PET-OMat-S+D3(BJ) (machine-learned potential) run on zirconium titanium tin sulfide (Zr₂TiSnS₈) (space group C2/m), C2/m-type order, 33% pairs of dissimilar atoms finished: energy relative to the C2/m ordering with 67% unlike pairs = -21.07 meV per atom
PBE run on sodium silver aluminum oxide (Na₂AgAl₃O₆) (space group C2/m), C2/m-type order, 56% pairs of dissimilar atoms (remark: doubtful: it includes the strain energy of another functional's geometry) finished: energy relative to the C2/m ordering with 67% unlike pairs = -3.482 meV per atom
PET-OMat-S (machine-learned potential) run on zirconium tin platinum sulfide (Zr₂SnPtS₈) (space group C2/m), C2/m-type order, 33% pairs of dissimilar atoms finished: energy relative to the C2/m ordering with 67% unlike pairs = -25.90 meV per atom